| compound | symmetry | system | functional | remark | result |
|---|---|---|---|---|---|
| pirquitasite (SnZnAg2S4) | I-4, No. 82 | lead atom occupying a tin lattice site, 1 of 4 replaced | r2SCAN meta-GGA | - | cell length a 5.820 Å; c lattice constant 10.92 Å; doped-site bond distance d_avg, averaged over the 4 nearest neighbours 2.532 Å; atomic volume change ΔΩ/Ω_0 0.810 % |
| hexagonal Zr5Ge4 | P63/mcm, No. 193 | molybdenum atom occupying a zirconium lattice site (8-fold site), 1 of 20 replaced | r2SCAN meta-GGA | - | cell length a 8.303 Å; c lattice constant 5.675 Å; doped-site bond distance d_avg, averaged over the 8 nearest neighbours 2.859 Å; atomic volume change ΔΩ/Ω_0 -1.312 % |
| hexagonal ordered Hf0.5Zr0.5N | P-6m2, No. 187 | tantalum atom occupying a hafnium lattice site, dopant: Ta, 8.33% | r2SCAN meta-GGA | - | cell length a 3.156 Å; c lattice constant 5.463 Å; doped-site bond distance d_avg, averaged over the 6 nearest neighbours 2.233 Å; atomic volume change ΔΩ/Ω_0 -0.444 % |
| cubic CaSiO3 perovskite | Pm-3m, No. 221 | tungsten atom occupying a calcium lattice site, 1 of 8 replaced | r2SCAN meta-GGA | - | cell length a 3.577 Å; doped-site bond distance d_avg, averaged over the 12 nearest neighbours 2.550 Å; atomic volume change ΔΩ/Ω_0 0.486 % |
| Fr2LaAgBr6 | Fm-3m | - | r2SCAN meta-GGA | - | cell length a 11.55 Å |
| trigonal Al2TaSr3O9 | P-3m1, No. 164 | hafnium atom occupying a strontium lattice site (site 2 of 2), 1 of 9 replaced | r2SCAN meta-GGA | - | cell length a 5.425 Å; c lattice constant 6.738 Å; atomic volume change ΔΩ/Ω_0 -0.841 % |
| monoclinic ordered In0.625Ga0.375N | Pm, No. 6 | aluminum atom occupying an indium lattice site (site 3 of 5), 1 of 10 replaced | r2SCAN meta-GGA | - | cell length a 5.868 Å; unit cell dimension b 3.372 Å; c lattice constant 10.98 Å; doped-site bond distance d_avg, averaged over the 4 nearest neighbours 1.952 Å; atomic volume change ΔΩ/Ω_0 -2.328 % |
| BaCoSi2 | Pmmn | Y substituting for Ba, 1 in 8 | r2SCAN meta-GGA | - | cell length a 3.875 Å; unit cell dimension b 6.409 Å; c lattice constant 6.374 Å; doped-site bond distance d_avg, averaged over the 20 nearest neighbours 3.602 Å; atomic volume change ΔΩ/Ω_0 -2.114 % |
| tetragonal Al2Co2RhIrTi2 | P-4m2, No. 115 | - | r2SCAN meta-GGA | - | cell length a 4.227 Å; c lattice constant 5.989 Å |
| tetragonal NiPt5P | P4/mmm, No. 123 | antimony atom occupying a phosphorus lattice site, 1 of 4 replaced | GGA-PBEsol | not the ground state; doubtful | cell length a 3.848 Å; c lattice constant 7.068 Å; doped-site bond distance d_avg, averaged over the 8 nearest neighbours 2.584 Å; atomic volume change ΔΩ/Ω_0 3.210 % |
| trigonal Zr2Hf3S6Se4 | P3m1, No. 156 | - | r2SCAN+D3(BJ) | - | cell length a 3.693 Å; c lattice constant 30.00 Å |
| VPt2Si3 | P-4m2 | - | r2SCAN meta-GGA | - | cell length a 4.098 Å; c lattice constant 5.733 Å; theoretical density 9.061 g/cc; mean nearest-neighbour (NN) spacing 2.497 Å; average distance d_avg from Pt to the 8 nearest atoms 2.501 Å |